Calculated properties

Crystal  Symmetry  System  Theory  Remark  Result
Ni-Ti-Sn compound Ni2TiSn  Fm-3m, No. 225  at the r2SCAN equilibrium geometry  PBEsol + Boltzmann transport with a constant mean free path  the same calculation in r2SCAN missed its lab check; the lattice has imaginary phonons at 295 K in one or more functionals  weak-field ordinary Hall coefficient at 295 K 2.96 ×10⁻¹⁰ m³/C
Pd-Sn compound PdSn3  Cmce, No. 64  structure optimized with r2SCAN, axes chosen so that a > c > b  LAK + Boltzmann transport with a constant mean free path  the same calculation in r2SCAN missed its lab check  ordinary low-field Hall coefficient R_H for B ∥ a at 295 K (negative for electrons) -5.30 ×10⁻¹⁰ m³/C; 295 K ordinary Hall coeff. (low field, B along b, − for electrons, + for holes) 3.08 ×10⁻¹⁰ m³/C; weak-field ordinary Hall constant at 295 K for a c-axis field (positive if hole-like) -2.52 ×10⁻¹⁰ m³/C; ordinary ⟨R_H⟩ (295 K, B → 0, orientation average) -1.58 ×10⁻¹⁰ m³/C
tantalum nickel phosphide (TaNiP)  Pnma, No. 62  r2SCAN-optimized geometry with lattice parameters b < a < c  LAK + Boltzmann transport with a constant mean free path  the same calculation in r2SCAN missed its lab check  ordinary low-field Hall coefficient R_H for B ∥ a at 295 K (negative for electrons) 19.1 ×10⁻¹⁰ m³/C; 295 K ordinary Hall coeff. (low field, B along b, − for electrons, + for holes) 37.2 ×10⁻¹⁰ m³/C; weak-field ordinary Hall constant at 295 K for a c-axis field (positive if hole-like) -10.1 ×10⁻¹⁰ m³/C; ordinary ⟨R_H⟩ (295 K, B → 0, orientation average) 15.4 ×10⁻¹⁰ m³/C
platinum cadmium phosphide (Pt5CdP)  P4/mmm, No. 123  at the r2SCAN equilibrium geometry  r2SCAN + Boltzmann transport with a constant relaxation time  this method missed its lab check on Hall coefficients for a constant mean free path; a component's sign depends on the scattering that is assumed  ordinary low-field Hall coefficient R_H for B ∥ a at 295 K (negative for electrons) 3.31 ×10⁻¹⁰ m³/C; weak-field ordinary Hall constant at 295 K for a c-axis field (positive if hole-like) -0.165 ×10⁻¹⁰ m³/C; ordinary ⟨R_H⟩ (295 K, B → 0, orientation average) 2.15 ×10⁻¹⁰ m³/C
Zr-Au-Ga compound ZrAuGa  P-6m2, No. 187  at the r2SCAN equilibrium geometry  r2SCAN + Boltzmann transport with a constant relaxation time  this method missed its lab check on Hall coefficients for a constant mean free path; the mean Hall coefficient's sign depends on the scattering that is assumed  ordinary low-field Hall coefficient R_H for B ∥ a at 295 K (negative for electrons) 18.8 ×10⁻¹⁰ m³/C; weak-field ordinary Hall constant at 295 K for a c-axis field (positive if hole-like) 45.0 ×10⁻¹⁰ m³/C; ordinary ⟨R_H⟩ (295 K, B → 0, orientation average) 27.5 ×10⁻¹⁰ m³/C
zirconium thallium carbide (Zr2TlC)  P63/mmc, No. 194  at the r2SCAN equilibrium geometry  PBEsol + Boltzmann transport with a constant relaxation time  the same calculation in r2SCAN missed its lab check on Hall coefficients for a constant mean free path; so anisotropic that a polycrystal's value can lie far from the mean  ordinary low-field Hall coefficient R_H for B ∥ a at 295 K (negative for electrons) 7.93 ×10⁻¹⁰ m³/C; weak-field ordinary Hall constant at 295 K for a c-axis field (positive if hole-like) 3.10 ×10⁻¹⁰ m³/C; ordinary ⟨R_H⟩ (295 K, B → 0, orientation average) 6.32 ×10⁻¹⁰ m³/C
strontium platinum arsenide (SrPt2As2)  P21/c, No. 14  structure optimized with r2SCAN, axes chosen so that a > c > b  r2SCAN + Boltzmann transport with a constant relaxation time  this method missed its lab check on Hall coefficients for a constant mean free path; a component's sign depends on the scattering that is assumed; so anisotropic that a polycrystal's value can lie far from the mean  ordinary ⟨R_H⟩ (295 K, B → 0, orientation average) 4.85 ×10⁻¹⁰ m³/C
LuNiSi2  Cmcm  r2SCAN structure, axes a < c < b  r2SCAN + SOC + Boltzmann transport with a constant relaxation time  the same calculation in r2SCAN missed its lab check on Hall coefficients for a constant mean free path; a component's sign depends on the scattering that is assumed  ordinary low-field Hall coefficient R_H for B ∥ a at 295 K (negative for electrons) 3.18 ×10⁻¹⁰ m³/C; 295 K ordinary Hall coeff. (low field, B along b, − for electrons, + for holes) -0.037 ×10⁻¹⁰ m³/C; weak-field ordinary Hall constant at 295 K for a c-axis field (positive if hole-like) 1.96 ×10⁻¹⁰ m³/C; ordinary ⟨R_H⟩ (295 K, B → 0, orientation average) 1.70 ×10⁻¹⁰ m³/C
η-AuSn4  Ccce, No. 68  r2SCAN cell and atomic positions, with b > a > c  r2SCAN + Boltzmann transport with a constant mean free path  this method missed its lab check; the bands' parts of the mean Hall coefficient nearly cancel, so unequal scattering could change even its sign  ordinary low-field Hall coefficient R_H for B ∥ a at 295 K (negative for electrons) 0.824 ×10⁻¹⁰ m³/C; 295 K ordinary Hall coeff. (low field, B along b, − for electrons, + for holes) -0.619 ×10⁻¹⁰ m³/C; weak-field ordinary Hall constant at 295 K for a c-axis field (positive if hole-like) -1.16 ×10⁻¹⁰ m³/C; ordinary ⟨R_H⟩ (295 K, B → 0, orientation average) -0.318 ×10⁻¹⁰ m³/C
lanthanum platinum silicide (LaPt2Si2)  P4/nmm, No. 129  at the r2SCAN equilibrium geometry  r2SCAN + Boltzmann transport with a constant relaxation time  this method missed its lab check on Hall coefficients for a constant mean free path; the mean Hall coefficient's sign depends on the scattering that is assumed; so anisotropic that a polycrystal's value can lie far from the mean  ordinary low-field Hall coefficient R_H for B ∥ a at 295 K (negative for electrons) 0.685 ×10⁻¹⁰ m³/C; weak-field ordinary Hall constant at 295 K for a c-axis field (positive if hole-like) -0.573 ×10⁻¹⁰ m³/C; ordinary ⟨R_H⟩ (295 K, B → 0, orientation average) 0.266 ×10⁻¹⁰ m³/C
Ca-Zn-Sn compound CaZnSn  P63mc, No. 186  at the r2SCAN equilibrium geometry  r2SCAN + SOC + Boltzmann transport with a constant relaxation time  the same calculation in r2SCAN missed its lab check on Hall coefficients for a constant mean free path; the mean Hall coefficient's sign depends on the scattering that is assumed  ordinary low-field Hall coefficient R_H for B ∥ a at 295 K (negative for electrons) 50.1 ×10⁻¹⁰ m³/C; weak-field ordinary Hall constant at 295 K for a c-axis field (positive if hole-like) 25.0 ×10⁻¹⁰ m³/C; ordinary ⟨R_H⟩ (295 K, B → 0, orientation average) 41.7 ×10⁻¹⁰ m³/C
1T-IrTe2  -  at the r2SCAN equilibrium geometry  r2SCAN + SOC + Boltzmann transport with a constant relaxation time  the same calculation in r2SCAN missed its lab check on Hall coefficients for a constant mean free path; without dispersion, so weakly bound layers or chains may lie too far apart; the mean Hall coefficient's sign depends on the scattering that is assumed  ordinary low-field Hall coefficient R_H for B ∥ a at 295 K (negative for electrons) -0.021 ×10⁻¹⁰ m³/C; weak-field ordinary Hall constant at 295 K for a c-axis field (positive if hole-like) 0.419 ×10⁻¹⁰ m³/C; ordinary ⟨R_H⟩ (295 K, B → 0, orientation average) 0.126 ×10⁻¹⁰ m³/C